Calculated properties

DD-RSH-CAM gives a missing I atom in Tb7RhI12 in No. 148 (site 18f at 0.02 0.59 0.16) (remark: 4f levels left out) a (1+/0) level relative to the valence band maximum of 0.23 eV and a (1+/0) level's depth below the conduction band minimum of 0.22 eV.
r2SCAN predicts that the (101) surface of YNiGa in Pnma (ending in Y over YNi) has a tensile surface stress τ averaged over in-plane directions of 0.9 N/m.
r2SCAN predicts that a GdYO3(012) slab in No. 62 (top layer YO, then O, from the bulk band edges) has a VBM depth below vacuum of 4.94 eV.
r2SCAN with HSE06 band edges predicts that Cr on Zn's site in ZnBe3Te4 in P-43m has a ZPL for capture of a valence-band hole (initial charge state -1) of 1.37 eV, a lattice reorganization energy λ (h⁺ capture, initial q = -1) of 0.15 eV, an average phonon energy ⟨ħω⟩ for hole trapping at a defect of charge -1 of 35 meV, a lower limit of the Huang-Rhys parameter for hole capture at q = -1 of 4.3, a classical barrier height Eb for nonradiative h⁺ capture at q = -1 of 2.47 eV and a vertical emission energy for radiative hole capture by the -1 state of 1.22 eV.
HSE06 gives a missing O atom in Sr6CaHf(BO3)6 in No. 148 (site 18f at 0.01 0.26 0.19) a (2+/0) level relative to the valence band maximum of 3.96 eV, a (2+/0) level's depth below the conduction band minimum of 2.50 eV, a (0/1-) level relative to the valence band maximum of 5.94 eV, a (0/1-) level's depth below the conduction band minimum of 0.52 eV, a (1-/2-) level relative to the valence band maximum of 6.26 eV and a (1-/2-) level's depth below the conduction band minimum of 0.20 eV.
r2SCAN+rVV10 with HSE06 band edges predicts that an In-on-Mg antisite in AgMg2InTe4 in No. 121 (in the growth that favours it most) has a ΔEf(q = +1) with the Fermi energy at the VBM of -0.90 eV and a ΔEf(q = -1) with the Fermi energy at the VBM of 2.77 eV.
r2SCAN predicts that a dilute Cu solute in Co4Pt5 in I4/mmm (remark: it replaces Co; with a chemical potential of -0.1 eV for the replaced atom) has a solution enthalpy referenced to the pure solute element of -0.12 eV.
RPA+ on HSE06's orbitals gives interstitial Fe (Fe_i) diffusion in wurtzite ZnO (q=+3, unpaired electrons: 5) (remark: In r2SCAN a form with the displaced host atom further from the guest, or the host further rearranged, lies up to 0.3 eV below the lowest compact form; this method missed its lab check) a migration barrier in the (0 0 1) plane of 1.27 eV.